Within r²SCAN, Fe2Co4GaSi (R-3m) is found to have a density of states at the Fermi level of 0.16 per eV per atom.